Computed values

r2SCAN run on bismuth replacing germanium at the interface between NiGe(101) and Ge(111), 1.79×10¹⁴/cm² (remark: the reference site may not be converged; an idealized interface; this method failed its lab check) finished: energy change on moving the impurity from bulk germanium to the interface = -1.32 eV, segregation energy from bulk NiGe = -1.00 eV, partitioning energy (bulk NiGe minus bulk Ge) = -0.32 eV
r2SCAN run on Ni dopant on the interfacial W site of the WSi2(110)/Si(111) contact, 1.95×10¹⁴/cm² (remark: another sort of site lies lower; the contact is strongly strained; a lone dopant may differ; an idealized interface; this method failed its lab check) finished: segregation energy from bulk WSi2 = -1.15 eV
r2SCAN run on chlorine in an interstitial site at the interface of a NiSi2(111) film on Si(111) with type-B orientation, 0.49×10¹⁴/cm² (remark: another sort of site lies lower; an idealized interface; this method failed its lab check) finished: energy change on moving the impurity from bulk silicon to the interface = -0.89 eV, segregation energy from bulk NiSi2 = -3.79 eV, change in the conduction-band Schottky barrier with dopant segregation (doped − undoped) = -0.15 eV
r2SCAN run on Ni dopant on the interfacial Ti site of the TiSi(111)/Si(001) contact, 0.56×10¹⁴/cm² (remark: another sort of site lies lower; an idealized interface; this method failed its lab check) finished: segregation energy from bulk TiSi = -0.94 eV, change in the conduction-band Schottky barrier with dopant segregation (doped − undoped) = 0.02 eV
HSE06 run on cadmium substituted for aluminum or gallium at the interface between AlAs and the GaAs(001) substrate, 1.56×10¹⁴/cm² finished: segregation energy from bulk GaAs = 0.03 eV, segregation energy from bulk AlAs = -0.07 eV, partitioning energy (bulk AlAs minus bulk GaAs) = 0.10 eV
r2SCAN run on interfacial O occupying the As site at the Pd(001)/GaAs(001) contact, 0.78×10¹⁴/cm² (remark: an idealized interface; this method failed its lab check on Si and Ge) finished: segregation energy from bulk GaAs = -1.65 eV, change in the conduction-band Schottky barrier with dopant segregation (doped − undoped) = -0.11 eV
r2SCAN run on bismuth substituted for germanium or silicon at the interface between SiO2 and the Si0.5Ge0.5(001) substrate, 1.62×10¹⁴/cm² (remark: an idealized interface; this method failed its lab check) finished: segregation energy from bulk Si0.5Ge0.5 = -0.02 eV
HSE06 run on manganese substituted for aluminum or gallium at the interface between AlN and the GaN(0001) substrate, 2.85×10¹⁴/cm² (remark: a nearly equal site gives another shift) finished: segregation energy from bulk AlN = 0.04 eV, shift of the VBO and CBO (AlN − GaN) = -0.23 eV
r2SCAN run on scandium substituted for aluminum or gallium at the interface between AlAs and the GaAs(001) substrate, 0.78×10¹⁴/cm² finished: segregation energy from bulk GaAs = -0.11 eV, segregation energy from bulk AlAs = 0.04 eV, shift of the VBO and CBO (AlAs − GaAs) = 0.02 eV
r2SCAN run on sulfur substituted for arsenic or phosphorus at the interface between In0.5Ga0.5P and the GaAs(001) substrate, 1.56×10¹⁴/cm² finished: segregation energy from bulk GaAs = -0.22 eV, segregation energy from bulk In0.5Ga0.5P = 0.02 eV, partitioning energy (bulk In0.5Ga0.5P minus bulk GaAs) = -0.24 eV
HSE06 run on Sb in place of Ge at the interface of Y3Ge5(0001) on Ge(111), 1.2×10¹⁴ per cm² (remark: an idealized interface; the same calculation in r2SCAN failed its lab check) finished: energy change on moving the impurity from bulk germanium to the interface = -0.92 eV, segregation energy from bulk Y3Ge5 = 0.04 eV, partitioning energy (bulk Y3Ge5 minus bulk Ge) = -0.96 eV
HSE06 run on Ge in place of Si at the interface of C49-TiSi2(010) on Si(001), 1.69×10¹⁴ per cm² (remark: the contact is strongly strained; an idealized interface; the same calculation in r2SCAN failed its lab check) finished: energy change on moving the impurity from bulk silicon to the interface = -0.13 eV, segregation energy E_seg referenced to C49-TiSi2 bulk (negative = favors interface) = -0.48 eV, dopant partition energy in C49-TiSi2 relative to the interior of silicon = 0.35 eV